Crystal, Case, Theory, Remark, Result
subsurface interstitial C under the Al-terminated Al3Ti(110) surface, "1.4 C atoms/nm², most stable site 2.15 to 5 Å deep", r2SCAN+rVV10 on rescaled rev-vdW-DF2 geometries, the same calculation in rev-vdW-DF2 missed its lab check on pure metals, ΔE_abs of C vs. gas-phase CH4 − 2 H2 (negative = exothermic) 1.59 eV; ΔE vs. C(ads) -0.80 eV
interstitial P atom in the subsurface layers of the Al/Ru-terminated RuAl(110) slab, "1.3 × 10¹⁴ P atoms/cm², most stable position in the 2.15–4.3 Å depth range", BEEF-vdW on rescaled rev-vdW-DF2 geometries, "the same calculation in rev-vdW-DF2 missed its lab check on pure metals; a host atom moved far off its site; metastable, as a structure with a displaced host atom lies lower", solution energy of phosphorus with respect to gaseous PH3 less 3/2 H2 (exothermic negative) 1.70 eV; ΔE vs. P(ads) 3.62 eV
subsurface S interstitial in N-terminated ε-TaN(10-11), "1.2 × 10¹⁴ S atoms/cm², most stable position in the 2.15–4.3 Å depth range", rev-vdW-DF2, this method missed its lab check on pure metals, "absorption energy E_abs (S from gaseous H2S minus H2, negative values exothermic) 5.96 eV; ΔE vs. S(ads) 9.04 eV"
subsurface fluorine occupying an interstitial position in W(100), "1.2 × 10¹⁴ F atoms/cm², most stable position in the 2.15–4.3 Å depth range", BEEF-vdW on rescaled rev-vdW-DF2 geometries, the same calculation in rev-vdW-DF2 missed its lab check on pure metals, F absorption energy relative to gas-phase HF − ½ H2 (negative = exothermic) 5.69 eV; ΔE vs. F(ads) 7.49 eV
subsurface interstitial H under the stepped Ir(211) surface, "1.4 H atoms/nm², most stable site 2.15 to 4.3 Å deep", r2SCAN+rVV10 on rescaled rev-vdW-DF2 geometries, -, ΔE_abs for ½ H2(g) → H(abs) (exothermic negative) 1.02 eV
subsurface interstitial C under the stepped Rh(211) surface, "1.4 C atoms/nm², most stable site up to 2.15 Å deep", rev-vdW-DF2, this method missed its lab check on pure metals, ΔE_abs of C vs. gas-phase CH4 − 2 H2 (negative = exothermic) 1.59 eV; ΔE vs. C(ads) 0.69 eV
subsurface interstitial C under the Si/Ti-terminated C54-TiSi2(131) surface, "axes a < b < c, 1.4 C atoms/nm², most stable site 2.15 to 4.3 Å deep", BEEF-vdW on rescaled rev-vdW-DF2 geometries, the same calculation in rev-vdW-DF2 missed its lab check on pure metals, ΔE_abs of C vs. gas-phase CH4 − 2 H2 (negative = exothermic) 2.96 eV; ΔE vs. C(ads) 1.16 eV
interstitial Si impurity in the subsurface of Mo(321) (stepped), "1.8 × 10¹⁴ Si atoms/cm², most stable position in the 2.15–4.3 Å depth range", RPBE on rescaled rev-vdW-DF2 geometries, "the same calculation in rev-vdW-DF2 missed its lab check on pure metals; metastable, as a structure with a displaced host atom lies over 1 eV lower", "absorption energy (Si taken from solid Si, negative if exothermic) 5.00 eV; ΔE vs. Si(ads) 6.48 eV"